| Compound | Case | Method | Remark | Result |
|---|---|---|---|---|
| SiO₂ (amorphous, free surface OH: 1.4 nm⁻²) | etch step (*O)2SiF2 + HF(g) + H2O(g) → (*O)SiF3 + *OH + H2O(g) (HF breaking the Si-O back bond, with H2O as the proton's relay; once the site has reacted with 1 HF), Si site, starting coordination 2 F (1.58, 1.58 Å) + 2 O (1.59, 1.61 Å), rupture of the 1.61 Å bond, lateral cell area 1.45 nm² | transition-state theory on r²SCAN+rVV10 | this method missed its lab check on barriers; one patch of a glass that a learned potential made; one site of one small amorphous model; the surface is metastable, as it has a lower form | log base 10 of the per-second reaction rate constant of the adsorbed species at 25 °C -4.4; log base 10 of the per-second reaction rate constant of the adsorbed species at 250 °C 2.1; log base 10 of the per-second reaction rate constant of the adsorbed species at 600 °C 5.6 |
| otherwise H-terminated 4H-SiC(0001̄) with bilayer steps | reaction SiH2Cl* + H* → SiH2* + HCl(g) (elimination from an adsorbed fragment; the group's Cl leaves with the other site's H, and its Si atom bonds to that site) at an atom of a step's edge and a top atom bonded to it (Si-SiH2Cl and C-H), A = 2.62 nm² per surface cell | transition-state theory on HSE06-D3(BJ)//r²SCAN+rVV10 | not checked against measurements; the products lie above the transition state | log10(k/s⁻¹) at 1100 °C 2.5; log10(k/s⁻¹) at 1350 °C 4.1; log10(k/s⁻¹) at 1600 °C 5.3 |
| InN(0001):H | reaction Ga(C2H5)3(g) + H* → Ga(C2H5)2* + C2H6(g) (exchange with a surface group; the molecule's C atom bonds to the surface group's H atom, and the rest of the molecule stays on the surface) at a surface In atom, 75% H coverage of the top-layer atoms, lateral cell area 1.30 nm² | transition-state theory on rev-vdW-DF2//r²SCAN+rVV10 | not checked against measurements | log10[k(400 °C)/s⁻¹], starting from the adsorbed state 4.9; log10[k(550 °C)/s⁻¹], starting from the adsorbed state 6.4; log10[k(700 °C)/s⁻¹], starting from the adsorbed state 7.4 |
| bare β-Si3N4(0001) | reaction SiH3* → SiH2* + H* (further dissociation; following SiH3(NiPr2) → SiH3* + NiPr2*; the grafted Si is bonded to one N of the surface), 1.50 nm² cell | transition-state theory on rev-vdW-DF2//r²SCAN+rVV10 | not checked against measurements | log10 of the barrier-crossing rate constant (k in s⁻¹) at 100 °C 7.3; log10 of the barrier-crossing rate constant (k in s⁻¹) at 200 °C 8.3; log10 of the barrier-crossing rate constant (k in s⁻¹) at 300 °C 8.9; log10 of the barrier-crossing rate constant (k in s⁻¹) at 400 °C 9.4 |
| H-covered Si(001)-(2×1) with rebonded SB step edges, apart from the reacting sites | reaction GeH3Cl(g) → GeH3* + Cl* (dissociative adsorption) at two neighbouring rebonded atoms at a step's foot (bare Si and bare Si), A = 4.73 nm² per surface cell | transition-state theory on HSE06-D3(BJ)//r²SCAN+rVV10 | r2SCAN+rVV10 missed its lab check on barriers; a lower path may exist | log10[k(1000 °C)/s⁻¹], starting from the adsorbed state 12.0 |
| fluorinated α-Al₂O₃(0001), θ(F) = 10.2 nm⁻² | ligand transfer F* + AlH(CH3)2 → H* + AlF(CH3)2, which hands H to a top Al atom (originally bonded to 2 O and 2 F), surface area of 1.37 nm² per cell | transition-state theory on ωB97M-V//r²SCAN+rVV10 | r2SCAN+rVV10 missed its lab check on barriers; a higher saddle may lie on the way; a lower path may exist; the products lie above the transition state; the saddle may be that of another motion; the starting site has a lower form | log10 of the kinetic constant in s⁻¹ for the adsorbed molecule passing over the barrier at 150 °C 10.3; log10 of the kinetic constant in s⁻¹ for the adsorbed molecule passing over the barrier at 250 °C 10.6; log10 of the kinetic constant in s⁻¹ for the adsorbed molecule passing over the barrier at 350 °C 10.8 |
| OH-terminated anatase TiO₂(001) with 4.7 terminal OH groups per nm² | reaction O-H* + AlCl3 → O-AlCl2* + HCl (first ligand exchange), A = 1.28 nm² per surface cell | transition-state theory on HSE06-D3(BJ)//r²SCAN+rVV10 | r2SCAN+rVV10 missed its lab check on barriers | log10[k(100 °C)/s⁻¹], starting from the adsorbed state 1.4; log10[k(200 °C)/s⁻¹], starting from the adsorbed state 3.7; log10[k(300 °C)/s⁻¹], starting from the adsorbed state 5.2; log10[k(400 °C)/s⁻¹], starting from the adsorbed state 6.3 |
| otherwise clean Si(001)-(2×1) with a Ge top layer | reaction Ge2H5* → GeH2* + GeH3* (decomposition of an adsorbed fragment; the group's GeH3 moves to a surface Ge atom that is three or more bonds from its site, and its Ge atom bonds to a surface Ge atom that is bonded to its site) at the two atoms of one dimer (Ge-Ge2H5 and Ge-H), A = 2.36 nm² per surface cell | transition-state theory on rev-vdW-DF2//r²SCAN+rVV10 | r2SCAN+rVV10 missed its lab check on barriers; a lower path may exist; other bonds change too; the reference surface relaxed to a lower form | log10(k/s⁻¹) at 400 °C -1.2; log10(k/s⁻¹) at 600 °C 2.3 |
| H-terminated Ge(110) except at the reaction site | reaction SnH3* + H* → SnH2* + H2(g) (elimination from an adsorbed fragment; the group's H leaves with the other site's H) at two bonded surface atoms (Ge-SnH3 and Ge-H), A = 1.36 nm² per surface cell | transition-state theory on r²SCAN+rVV10 | not checked against measurements | log10(k/s⁻¹) at 300 °C 0.2; log10(k/s⁻¹) at 400 °C 2.1; log10(k/s⁻¹) at 500 °C 3.5 |
| AlN(10-10), with one OH on each top Al and one H on each top N | reaction O-H* + TiCl4 → O-TiCl3* + HCl (first ligand exchange), 0.93 nm² cell | transition-state theory on HSE06-D3(BJ)//r²SCAN+rVV10 | r2SCAN+rVV10 missed its lab check on barriers; a higher saddle may lie on the way; other bonds change too | base-10 log of the elementary-step rate constant, in s⁻¹, from the adsorbed initial state at 100 °C 0.2; base-10 log of the elementary-step rate constant, in s⁻¹, from the adsorbed initial state at 200 °C 2.8; base-10 log of the elementary-step rate constant, in s⁻¹, from the adsorbed initial state at 300 °C 4.5; base-10 log of the elementary-step rate constant, in s⁻¹, from the adsorbed initial state at 400 °C 5.7 |
| hydroxylated bixbyite In₂O₃(111), OH_br density = 3.4 nm⁻² (br = bridging) | reaction O-H* + SnMe(NMe2)3 → O-SnMe(NMe2)2* + HNMe2 (first ligand exchange), A = 1.78 nm² per surface cell | transition-state theory on rev-vdW-DF2//r²SCAN+rVV10 | r2SCAN+rVV10 missed its lab check on barriers; a barrierless path may exist; the products lie above the transition state; the saddle may be that of another motion | log10 of the rate constant in s⁻¹ from an intermediate at 100 °C 11.0; log10 of the rate constant in s⁻¹ from an intermediate at 200 °C 11.4; log10 of the rate constant in s⁻¹ from an intermediate at 300 °C 11.6; log10 of the rate constant in s⁻¹ from an intermediate at 400 °C 11.8 |
| bare monoclinic HfO2(-111) | ligand transfer O* + SOF2 → O-SOF* + F*, which hands F to a top Hf atom (originally bonded to 6 O), 1.31 nm² cell | transition-state theory on ωB97M-V//r²SCAN+rVV10 | not checked against measurements | log10 of the kinetic constant in s⁻¹ for the adsorbed molecule passing over the barrier at 150 °C 12.0; log10 of the kinetic constant in s⁻¹ for the adsorbed molecule passing over the barrier at 250 °C 12.1; log10 of the kinetic constant in s⁻¹ for the adsorbed molecule passing over the barrier at 350 °C 12.2 |
| unpassivated Pt(111) surface | reaction F* + SiMe3* → SiMe3F (ligand's removal by a reducing agent's fragment; following SiMe3F → SiMe3* + F*; the grafted Si is bonded to one Pt of the surface), A = 1.07 nm² per surface cell | transition-state theory on RPBE//r²SCAN+rVV10 | not checked against measurements; its electronic state is in doubt | log10(k/s⁻¹) at 100 °C 7.0; log10(k/s⁻¹) at 200 °C 8.3; log10(k/s⁻¹) at 300 °C 9.2; log10(k/s⁻¹) at 400 °C 9.8 |
| otherwise clean GaSb(110) | reaction AsH2C(CH3)3(g) + Cl* → AsHC(CH3)3* + HCl(g) (exchange with a surface group; the molecule's H atom bonds to the surface group's Cl atom, and the rest of the molecule stays on the surface) at a surface Ga atom, a neighbouring Sb bears H, 1.58 nm² cell | transition-state theory on r²SCAN+rVV10 | not checked against measurements; the products lie above the transition state | log10[k(400 °C)/s⁻¹], starting from the adsorbed state 4.5; log10[k(550 °C)/s⁻¹], starting from the adsorbed state 6.2; log10[k(700 °C)/s⁻¹], starting from the adsorbed state 7.3 |
| hydroxylated bixbyite Y₂O₃(111), OH_br density = 3.1 nm⁻² (br = bridging) | reaction O-H* + InMe3 → O-InMe2* + CH4 (first ligand exchange), A = 1.94 nm² per surface cell | transition-state theory on r²SCAN+rVV10 | this method missed its lab check on barriers | log10[k(100 °C)/s⁻¹], starting from the adsorbed state -2.8; log10[k(200 °C)/s⁻¹], starting from the adsorbed state 0.5; log10[k(300 °C)/s⁻¹], starting from the adsorbed state 2.7; log10[k(400 °C)/s⁻¹], starting from the adsorbed state 4.2 |